Compound; System; Functional; Remark; Log10 of the equilibrium fractional coverage by the intact molecule, ignoring reactions (250 °C)
a-HfO2 (6.7 OH/nm²); "H2O adsorbed on a full inhibitor layer of aniline (bound by aniline + OH* → C6H6N* + H2O; 4.2 per nm²), A = 1.19 nm², P = 10 Pa"; transition-state theory on ωB97M-V//r2SCAN+rVV10; "r2SCAN+rVV10 missed its lab check on layers' densities and losses; one patch of a glass that a learned potential made"; -2.8
bare TiN(100); "Mo(CO)6 adsorbed on a full inhibitor layer of 1-hexyne (bound by BuCCH → C6H9* + ½ H2; 5.6 per nm²), 1.78 nm² cell, gas at 10 Pa"; transition-state theory on r2SCAN+rVV10; "not checked against measurements; its electronic state is in doubt; with estimated vibrations"; -10.1
bare Ru(0001); "bis(cyclopentadienyl)cobalt adsorbed on a full inhibitor layer of acetic acid (bound by AcOH → C2H3O2* + ½ H2; 7.6 per nm²), less one molecule per cell,, 1.57 nm² cell, gas at 10 Pa"; transition-state theory on optB88-vdW//r2SCAN+rVV10; "not checked against measurements; with estimated vibrations"; -8.0
bare W(110); "tetrakis(dimethylamido)zirconium adsorbed on a full inhibitor layer of butanethiol (bound by BuSH → C4H9S* + ½ H2; 6.1 per nm²), less one molecule per cell,, 1.48 nm² cell, gas at 10 Pa"; transition-state theory on rev-vdW-DF2//r2SCAN+rVV10; "not checked against measurements; the reference layer relaxed to a lower form; with estimated vibrations"; -10.3
clean (110) surface of copper; "tricarbonyl(trimethylenemethane)ruthenium adsorbed on a full inhibitor layer of aniline (bound by aniline → C6H6N* + ½ H2; 3.7 per nm²), A = 1.08 nm², P = 10 Pa"; transition-state theory on rev-vdW-DF2//r2SCAN+rVV10; "not checked against measurements; with estimated vibrations"; -9.5
methylated a-SiO2 representing SiOCH, with surface densities of 2.8 nm⁻² for Si-CH3 and 1.4 nm⁻² for OH; "tris(tert-butoxy)(hydroxy)silane adsorbed on a full inhibitor layer of (dimethylamino)trimethylsilane (bound by SiMe3(NMe2) + H* → SiC3H9* + C2H7N; 0.7 per nm²), A = 1.45 nm², P = 10 Pa"; transition-state theory on ωB97M-V//r2SCAN+rVV10; "not checked against measurements; one patch of a glass that a learned potential made; the slab may have a lower form; with estimated vibrations"; -6.6